Calculated properties

When CaHAt2 (P-1) is calculated with r²SCAN+rVV10 shifted to the HSE06 gap, the refractive index in the long-wavelength limit is 2.00, the high-frequency relative permittivity is 4.00, the index of refraction at 589 nm is 2.07, the optical anisotropy Δn in the long-wavelength limit is 0.041, the 589 nm birefringence is 0.048 and the Abbe number Vd is 20. When NiTaO4 (P2/c) is calculated with r²SCAN+U shifted to the HSE06 gap, the refractive index in the long-wavelength limit is 2.77, the high-frequency relative permittivity is 7.65, the index of refraction at 589 nm is 3.61, the optical anisotropy Δn in the long-wavelength limit is 0.614, the 589 nm birefringence is 1.052 and the threshold energy for direct absorption of 1 per micrometer is 1.90 eV. When Sr2CrSnO6 (P4/mmm) is calculated with r²SCAN+U shifted to the HSE06 gap, the refractive index in the long-wavelength limit is 2.11, the high-frequency relative permittivity is 4.47, the index of refraction at 589 nm is 2.22, the optical anisotropy Δn in the long-wavelength limit is 0.079, the 589 nm birefringence is 0.107 and the threshold energy for direct absorption of 1 per micrometer is 2.56 eV. When ZnP (Pbca) is calculated with r²SCAN shifted to the HSE06 gap, the refractive index in the long-wavelength limit is 3.51, the high-frequency relative permittivity is 12.3, the index of refraction at 589 nm is 4.18, the optical anisotropy Δn in the long-wavelength limit is 0.297, the 589 nm birefringence is 0.443 and the threshold energy for direct absorption of 1 per micrometer is 1.84 eV. We ran r²SCAN shifted to the HSE06 gap on BaGa12O19 (P6_3mc) and found that its refractive index in the long-wavelength limit is 1.90, its high-frequency relative permittivity is 3.62, its index of refraction at 589 nm is 1.93, its optical anisotropy Δn in the long-wavelength limit is 0.015, its 589 nm birefringence is 0.014 and its Abbe number Vd is 44. When RbNa2PSe4 (P-42_1c) is calculated with r²SCAN+rVV10 shifted to the HSE06 gap, the refractive index in the long-wavelength limit is 2.15, the high-frequency relative permittivity is 4.61, the index of refraction at 589 nm is 2.25, the optical anisotropy Δn in the long-wavelength limit is 0.041, the 589 nm birefringence is 0.047 and the threshold energy for direct absorption of 1 per micrometer is 3.20 eV. We ran r²SCAN+rVV10 shifted to the HSE06 gap on Rb4Pm3TmS8 (R-3m) and found that its refractive index in the long-wavelength limit is 2.16, its high-frequency relative permittivity is 4.67, its index of refraction at 589 nm is 2.27, its optical anisotropy Δn in the long-wavelength limit is 0.099, its 589 nm birefringence is 0.127 and its Abbe number Vd is 14. When Ta3SeCl7 (P3m1) is calculated with r²SCAN+rVV10 shifted to the HSE06 gap, the refractive index in the long-wavelength limit is 2.47, the high-frequency relative permittivity is 6.12, the index of refraction at 589 nm is 2.21, the optical anisotropy Δn in the long-wavelength limit is 0.363, the 589 nm birefringence is 0.286 and the threshold energy for direct absorption of 1 per micrometer is 1.64 eV. When LiMnRuO6 (C2) is calculated with r²SCAN shifted to the HSE06 gap, the refractive index in the long-wavelength limit is 2.91, the high-frequency relative permittivity is 8.47, the index of refraction at 589 nm is 3.60, the optical anisotropy Δn in the long-wavelength limit is 0.705, the 589 nm birefringence is 1.401 and the threshold energy for direct absorption of 1 per micrometer is 1.61 eV. When Mg(ClO4)2·2H2O (C2/m) is calculated with r²SCAN+rVV10 shifted to the HSE06 gap, the refractive index in the long-wavelength limit is 1.56, the high-frequency relative permittivity is 2.43, the index of refraction at 589 nm is 1.57, the optical anisotropy Δn in the long-wavelength limit is 0.019, the 589 nm birefringence is 0.019 and the Abbe number Vd is 80. We ran r²SCAN+U+rVV10 shifted to the HSE06 gap on CaMn2Cl6 (C2/m) and found that its refractive index in the long-wavelength limit is 1.77, its high-frequency relative permittivity is 3.13, its index of refraction at 589 nm is 1.79, its optical anisotropy Δn in the long-wavelength limit is 0.036, its 589 nm birefringence is 0.038 and its Abbe number Vd is 42. When NaTlCaF6 (P42nm) is calculated with r²SCAN shifted to the HSE06 gap, the refractive index in the long-wavelength limit is 1.47, the high-frequency relative permittivity is 2.17, the index of refraction at 589 nm is 1.49, the optical anisotropy Δn in the long-wavelength limit is 0.034, the 589 nm birefringence is 0.036 and the Abbe number Vd is 54. When Tl2O (R-3m) is calculated with r²SCAN+rVV10 shifted to the HSE06 gap, the refractive index in the long-wavelength limit is 3.48, the high-frequency relative permittivity is 12.1, the index of refraction at 589 nm is 2.90, the optical anisotropy Δn in the long-wavelength limit is 0.194, the 589 nm birefringence is 0.058 and the threshold energy for direct absorption of 1 per micrometer is 1.13 eV. We ran r²SCAN shifted to the HSE06 gap on Rb2HPO4·2H2O (P21/c) and found that its refractive index in the long-wavelength limit is 1.51, its high-frequency relative permittivity is 2.28, its index of refraction at 589 nm is 1.52, its optical anisotropy Δn in the long-wavelength limit is 0.019, its 589 nm birefringence is 0.019 and its Abbe number Vd is 82. We ran r²SCAN shifted to the HSE06 gap on LaIn(PO4)2 (P-3) and found that its refractive index in the long-wavelength limit is 1.71, its high-frequency relative permittivity is 2.93, its index of refraction at 589 nm is 1.73, its optical anisotropy Δn in the long-wavelength limit is 0.036, its 589 nm birefringence is 0.037 and its Abbe number Vd is 64. We ran r²SCAN shifted to the HSE06 gap on OsOF3 (P212121) and found that its refractive index in the long-wavelength limit is 2.69, its high-frequency relative permittivity is 7.23, its index of refraction at 589 nm is 3.46, its optical anisotropy Δn in the long-wavelength limit is 1.027, its 589 nm birefringence is 2.069 and its threshold energy for direct absorption of 1 per micrometer is 2.20 eV. When Cu2CdGeSe2S2 (C2) is calculated with r²SCAN shifted to the HSE06 gap, the refractive index in the long-wavelength limit is 2.87, the high-frequency relative permittivity is 8.21, the index of refraction at 589 nm is 3.19, the optical anisotropy Δn in the long-wavelength limit is 0.144, the 589 nm birefringence is 0.169 and the threshold energy for direct absorption of 1 per micrometer is 1.24 eV. We ran r²SCAN+rVV10 shifted to the HSE06 gap on Rb3La3USe8 (R-3m) and found that its refractive index in the long-wavelength limit is 2.09, its high-frequency relative permittivity is 4.35, its index of refraction at 589 nm is 2.17, its optical anisotropy Δn in the long-wavelength limit is 0.143, its 589 nm birefringence is 0.174 and its threshold energy for direct absorption of 1 per micrometer is 2.77 eV. When CsCOF3 (P2_1/c) is calculated with r²SCAN shifted to the HSE06 gap, the refractive index in the long-wavelength limit is 1.44, the high-frequency relative permittivity is 2.06, the index of refraction at 589 nm is 1.44, the optical anisotropy Δn in the long-wavelength limit is 0.024, the 589 nm birefringence is 0.025 and the Abbe number Vd is 93. We ran r²SCAN shifted to the HSE06 gap on SrY2TiN4 (Cmcm) and found that its refractive index in the long-wavelength limit is 2.53, its high-frequency relative permittivity is 6.40, its index of refraction at 589 nm is 2.72, its optical anisotropy Δn in the long-wavelength limit is 0.062, its 589 nm birefringence is 0.067 and its threshold energy for direct absorption of 1 per micrometer is 2.78 eV. When C20H12Ag2O4 (C2/c) is calculated with r²SCAN+rVV10 shifted to the HSE06 gap, the refractive index in the long-wavelength limit is 1.88, the high-frequency relative permittivity is 3.54, the index of refraction at 589 nm is 1.95, the optical anisotropy Δn in the long-wavelength limit is 0.342, the 589 nm birefringence is 0.396 and the Abbe number Vd is 18. We ran r²SCAN shifted to the HSE06 gap + spin-orbit coupling on Na3I2Br (I4/mmm) and found that its refractive index in the long-wavelength limit is 1.80, its high-frequency relative permittivity is 3.24, its index of refraction at 589 nm is 1.84, its optical anisotropy Δn in the long-wavelength limit is 0.002, its 589 nm birefringence is 0.002 and its Abbe number Vd is 27. We ran r²SCAN shifted to the HSE06 gap on Sr3AgBiO6 (R-3c) and found that its refractive index in the long-wavelength limit is 1.99, its high-frequency relative permittivity is 3.97, its index of refraction at 589 nm is 2.05, its optical anisotropy Δn in the long-wavelength limit is 0.029, its 589 nm birefringence is 0.030 and its Abbe number Vd is 20. When Na3TmSi2O7 (P6_3) is calculated with r²SCAN shifted to the HSE06 gap, the refractive index in the long-wavelength limit is 1.58, the high-frequency relative permittivity is 2.50, the index of refraction at 589 nm is 1.60, the optical anisotropy Δn in the long-wavelength limit is 0.003, the 589 nm birefringence is 0.004 and the Abbe number Vd is 61.